Calculated properties

antiperovskite Lu3InN (Pm-3m), (210) surface by r2SCAN → γ_surf 1.60 J/m2
Cs2MgF4 (I4/mmm, no. 139) by TDDFT on the F centre (PBE0, in an embedded cluster) → TDDFT ⟨E_abs⟩ of the F center 2.93 eV, TDDFT transition energy of the lowest F-center sub-band 2.836 eV, splitting of the F-center band components at the TD-DFT level 0.14 eV
Cu3POSe3 (Cm) by r2SCAN → bulk elastic modulus 52 GPa
V3Ga2N (P4132, no. 213) by r²SCAN+rVV10 → elongation of the Wulff shape 1, flatness of the equilibrium crystal shape 1, surface energy weighted by Wulff facet area fractions 2.25 J/m2, ΔE_f (5 nm particle) -0.533 eV atom⁻¹, equilibrium crystal shape (ECS) sphericity Ψ 0.98
Na5SnBi4 (P4/mmm, no. 123) by r²SCAN+rVV10 → magnetization M 0.00 Bohr magnetons per atom
Na2Pt2Ge (P-3m1, no. 164) by optB86b-vdW → magnetization M 0.00 Bohr magnetons per atom
Ca23CuHf4O32 (Cm, no. 8) by r²SCAN0 → V/N 14.2 A^3/atom
CsSmCdTe3 (Cmcm, no. 63) by r²SCAN+rVV10 → density ρ 5.69 g cm⁻³, energy above the convex hull of competing phases -23 meV per atom; vs lab value: density = 5.689 g/cm³ (orthorhombic, X-ray density)
Zn17FeW18N36 (C2/m) by r2SCAN → bulk elastic modulus 288 GPa
CdZn7Se8 (F-43m) by r2SCAN → CBM effective mass 0.13 m0
Sc2Mn2C3 (C2/m, no. 12) by r2SCAN → calculated bandgap energy 0.00 eV
ErCu4Be (P-6m2), (11-20) surface by r2SCAN → E_vac − E_F 4.01 eV
TlSn2Te3 (P-3m1, no. 164) by r2SCAN → magnetization M 0.00 Bohr magnetons per atom
Hf3Ge2 (P4/mbm, no. 127), H interstitial defect (H_i) by PBEsol → H binding energy (one added atom) 0.94 eV, effective volume of one added hydrogen atom 0.9 Å^3, total magnetic moment of the cell with one extra H atom relative to the pristine cell 0.00 μ_B
LaCu4 (I-4m2, no. 119), (112) surface plane by the study of adsorption in HSE06+D4 (starting from r²SCAN's structures) → energy change on hydrogen adsorption using the HSE06 hybrid functional with Grimme's D4 dispersion -0.903 eV
Ba2NiWO6 (Fm-3m) by r²SCAN+U → density ρ 7.70 g cm⁻³, energy above the convex hull of competing phases -31 meV per atom